Simulation summary

- InSeH (P-1), on the lattice of AuSeH: r²SCAN+rVV10 lowest optical phonon at the zone centre (negative if imaginary) -281.7 cm⁻¹
- ZnPtPd2 (P4/mmm): HSE03 density of states within about 0.2 eV of the Fermi level 0.697 states/eV per atom
- CsBe4As3 (P4/mmm): GW (G0W0@r²SCAN) calculated band gap 1.3 eV
- Ga3Al2P4Bi (R3m): r2SCAN meta-GGA density of states within about 0.2 eV of the Fermi level 0.087 states/eV per atom
- K2PbSnBi2 (P3m1): PBEsol+D3(BJ) (remark: without LO-TO splitting) top optical phonon 155 cm⁻¹
- NaKSe (R-3m): HSE06 hybrid DFT density 2.234 g/cm³, mean distance to the nearest neighbour 3.132 Å, lattice constant a 5.245 Å, lattice constant c 26.41 Å, mean distance from the K site to its first shell of neighbours 3.098 Å
- Hg2Mg3S2Te3 (Imm2): r2SCAN meta-GGA energy of formation -0.9 eV per atom
- InAl4As3P2 (Imm2): WC (remark: doubtful: it includes the strain energy of another functional's geometry) energy of formation -0.4 eV per atom
- Ag2LaCu (F-43m): rMGGAC density of states within about 0.2 eV of the Fermi level 0.663 states/eV per atom, mean Fermi velocity 4.248 10⁵ m/s
- Fe2Co (P-3m1), +3% biaxial strain in the (0001) plane: mBEEF net moment 2.4 μB per atom
- WNi4 (I4/m), +2.4% uniaxial strain along [110], other dimensions held: r2SCAN meta-GGA lowest optical phonon at the zone centre (negative if imaginary) 171.2 cm⁻¹
- In2Ga2AsSb3 (P3m1): PET-MAD-S 1.6 (machine-learned potential) (remark: without LO-TO splitting) top optical phonon 225 cm⁻¹
- HfNb2N (P4/nmm): PBEsol+DMFT largest lasting moment of a d shell in the paramagnet 0.176 μB, largest instantaneous moment of a d shell 1.739 μB, mass enhancement of the quasiparticles 1.104
- Ti2MoSn (Ama2): DFT (PBEsol) volume 17 Å³ per atom
- CsRbLa2O4 (P-6m2), +1.5% biaxial strain in the (0001) plane: r2SCAN meta-GGA strain normal to the (0001) plane -0.875 %
- Au3Ag2In (P-6m2): PET-OMat-S (machine-learned potential) bulk modulus 91 GPa